As1 Ba4 P3 Zn2 (space group Cm, no. 8) | HSE06 | highest zone-centre vibration of the computed cell 269.3 cm⁻¹ | energy of mixing from Ba2ZnAs2 and Ba2ZnP2 in the Ibam structure 1.871 meV/atom
Co1 N1 Sc3 (space group Pm-3m, no. 221) | LDA | volume 15.2 Å³/atom
Be4 S5 Zn1 (space group R3m, no. 160) | PBEsol | energy of formation -1.02 eV/atom
C4 Hf1 Nb1 V2 (space group Pmm2, no. 25), constrained to the HfNbTi2C4 lattice | HSE06 | density of states within about 0.2 eV of the Fermi level 0.308 states/eV per atom
Ge1 Si7 W4 (space group Imm2, no. 44) | PET-OMAD-S (machine-learned potential) | bulk modulus 211 GPa
O4 Sb1 Y1 (space group P2_1/c, no. 14) | r2SCAN | lowest optical phonon at the zone centre (negative if imaginary) 68.46 cm⁻¹ | mean electronic relative permittivity 3.935 | long-wavelength refractive index (mean over directions) 1.984
CdAl4As4Te (space group R3m) | mBEEF (remark: doubtful) | mean electron mass 0.37 m_e
B2 Ir2 La1 N2 Y1 (space group P4mm, no. 99) | PET-OMat-S (machine-learned potential) (remark: without LO-TO splitting) | top optical phonon 945 cm-1
Pt1 Se6 Sn2 (space group P-31m, no. 162), (0001)-plane biaxial strain: +1.5% | HSE06 | computed smallest direct gap 1.524 eV
Ba1 La2 O6 Ti1 (space group R3, no. 146) | MACE-MPA-0+D3(BJ) (machine-learned potential) | bulk modulus 101 GPa
A15 Cr3Pt | PBEsol+DMFT | computed band gap 0.00 eV
Cu1 Hf1 Ru1 Sc1 (space group F-43m, no. 216) | PBEsol | phonon-limited resistivity at 300 K 16.7 μΩ cm
Al3 Ca1 Fe2 (space group P4/mmm, no. 123) | r²SCAN+rVV10 | net moment 0.75 μB/atom
C3 Mo1 Si2 (space group P3m1, no. 156) | optB88-vdW | volume 11.3 Å³/atom
Al6 As1 Sb1 Te4 (space group C2/m, no. 12) | r2SCAN | density of states within about 0.4 eV of the Fermi level 0.265 states/eV per atom | shear modulus (Hill average) 33.30 GPa | Young's modulus (Hill average) 84.76 GPa | highest zone-centre vibration of the computed cell 293.3 cm⁻¹ | energy of mixing from Al3SbTe2 and Al3AsTe2 in the Immm structure 2.478 meV/atom | Poisson's ratio (Hill average) 0.273
NaBeAs (space group P4/nmm) | PBEsol | longitudinal speed of sound in a polycrystal 5.136 km/s | transverse speed of sound in a polycrystal 3.058 km/s | elastic Debye temperature 391.4 K